Calculated properties

MgFe₂B₂ (I4/mmm)
functional: DFT-LDA
remark: not the ground state
density of electronic states g(E) within roughly 0.2 eV on either side of the Fermi level: 0.621 states/eV per atom
spin polarization around the Fermi energy: -52.42 %
largest single-site spin moment (m_max): 1.078 Bohr magnetons

GeSeTe (P3m1)
functional: r²SCAN+rVV10
density of electronic states g(E) within roughly 0.2 eV on either side of the Fermi level: 0.497 states/eV per atom
mean magnitude of the group velocity on the Fermi surface: 8.981 10⁵ m/s